First-principles data

Q: What does scalar-relativistic r2SCAN give for an isolated pair of neutral Ar and Ba atoms (lowest electronic state found, the interaction energy over the bare nuclei's repulsion) (remark: not checked against measurements)?
A: The screening function (0.25 Å apart) is 0.177, the screening function (0.3 Å apart) is 0.138, the screening function (0.35 Å apart) is 0.109, the screening function (0.4 Å apart) is 0.0876, the screening function (0.45 Å apart) is 0.0718 and the screening function (0.5 Å apart) is 0.0597.

Q: What does PBEsol + Landauer transport give for Cl at the Σ7 (111) twist grain boundary in fcc Cu (substituting for Cu, 0.86 solute atoms per nm²) (remark: the same calculation in r2SCAN missed its lab check on pure metals' clean boundaries; the solute changed the boundary's structure; may not be converged)?
A: The specific resistance added to the clean boundary's is 0.068 fΩ m², the specific resistance is 0.174 fΩ m², the mean electron reflection probability is 16.3 % and the Landauer conductance per area is 0.9335 ×10¹⁵ S/m².